Computed values

Formula  Space group  Functional  Total DOS at the Fermi energy calculated with SOC [per eV per atom]
Pt₆ZnBi  P4/mmm  r2SCAN meta-GGA  0.45
Zr2Pd9Te  P4/mmm  r2SCAN meta-GGA  0.48